Calculated properties

Al₂O₃ on (001) silicon, Al atom (bonded to 4 O at 1.75 to 1.79 Å; 3.2 Å from the defect's centre; 1.7 Å into the amorphous Al2O3 from the interface) at a Si dangling bond (backed by two Si and one O) with P in place of the Si (charge -1; spin moment 1 μB; 0.8 Å into the Si from the interface) in a stack | PBEsol ΔSCF on HSE06 geometries (remark: atoms' shifts narrowly missed their lab check; one small model of the interface; includes a wider rearrangement of the stack; the frozen core made Al's shifts 12% off in test molecules) | initial-state contribution to the Al 2p core-level shift relative to the mean line position inside defect-free amorphous Al₂O₃: -0.98 eV | Al 2p CLS, screening part (ref. mean line inside defect-free a-Al₂O₃): -0.35 eV
amorphous mixed oxide of indium, gallium and zinc in the atomic proportions 3:1:1, In atom (bonded to 5 O at 2.06 to 2.32 Å), pristine, quenched model 8 | r²SCAN (remark: such values missed their lab check, which had only other elements; a learned potential made the glass; the sign means little, as η is near 1) | ¹¹⁵In NMR quadrupolar coupling parameter C_Q: 114 MHz | electric-field-gradient (EFG) asymmetry η: 0.96
Al(CH3)3 adsorbed on Mo(110) precovered with 2.9 (CH3)3CN per nm², 1.75 nm² cell | rev-vdW-DF2 (remark: this method missed its lab check on clean surfaces; an adsorbed state may be short-lived) | energy of adsorption (negative = exothermic): -0.68 eV
CaF2 (Fm-3m), Ni migration by the interstitial mechanism, path: the lowest for long-range travel, charge +2 | GGA-PBEsol (remark: a rival form or path lies close; not checked against measurements) | migration volume (positive if pressure raises the barrier): 12.2 Å3
low-cristobalite SiO₂(101) (single-silanol coverage: 4.9 nm⁻²), band of the bend of OH bonded to Si (mixed with the Si-O stretch of OH bonded to Si; motion of the slab's own bonds; 4 modes per cell) at the reacting site before the step O-H* + RuCpEt(CO)2 → O-Ru(C5H5)(CO)2* + C2H6, 1.6 nm² supercell | rev-vdW-DF2 (remark: such values missed their lab check in r2SCAN+rVV10) | intensity-weighted band centre (harmonic): 977 cm⁻¹
O_i near the SiO₂/Si-strained Si₀.₇₅Ge₀.₂₅(001) interface, 0.9 Å into the Si0.75Ge0.25 from interface 2, bonded to 2 Si at charge 0, Fermi level at the VBM of Si0.75Ge0.25, against O2 molecules | HSE (remark: one site in one model; the defect moves or rebonds away from this site; not checked against measurements) | defect formation energy in charge state 0: -3.68 eV
the gas-phase dissociation AuMe(PMe3) → AuMe + PMe3 | CCSD(T)//ωB97X-D3(BJ) (remark: not checked against measurements) | D_0: 1.97 eV
one adsorbed Pt atom on an Al(100) substrate | GGA-PBEsol (remark: the same calculation in r2SCAN+rVV10 missed its lab check on barriers; the adatom is partly embedded, or the surface buckles under it) | minimum activation energy for surface diffusion by hopping: 2.332 eV
C (Fd-3m), As on C's site next to interstitial C, charge +2, C1 but nearly Cs symmetry, local vibrational mode: the 2nd highest of 3 found about its light atoms | r²SCAN | wave number within the harmonic approximation: 1649 cm⁻¹ | harmonic frequency with ¹³C substituted for ¹²C at the defect C atom: 1619 cm⁻¹ | harmonic wavenumber for ¹²C → ¹³C substitution at a site 1.35 Å from the C atom of the defect: 1631 cm⁻¹
reaction SiBr* + H* → HBr* + Si* on Si/Ti-terminated C54-TiSi2(131) (axes a < b < c) | harmonic transition-state theory on RPBE//rev-vdW-DF2 (remark: the saddle is mainly another motion than the bond's breaking) | log10 of the reverse rate coefficient in s⁻¹ per surface site at 300 °C, for unit coverages of the reacting species: 11.8
the gas-phase silylation Co(acac)2 + SiHCl3 → Co(SiCl3)(acac) + Hacac, Hacac: acetylacetone (enol), acac: acetylacetonate | ωB97X-D3(BJ) | quartet-path activation entropy (298 K, 1 bar) relative to the isolated reactants: -160.4 J/(mol K) | zero-point contribution to the activation enthalpy from separated reactants, quartet path: -6.6 kJ/mol
GaAs, gallium self-interstitial (Gaᵢ), lowest formation energy configuration for each q | DD-r²SCAN | V_rel (q = +1, E_F = VBM): 20.6 Å3 | relaxation volume in charge state +1 with the Fermi level at the conduction band minimum: 38.9 Å3 | dE_f/dε_∥ ((001) biaxial strain, tension positive, charge state +1, E_F = E_VBM): -110 meV/% | formation energy change per unit tensile strain under [110] uniaxial stress, q = +1, E_F at the valence band maximum: -54 meV/%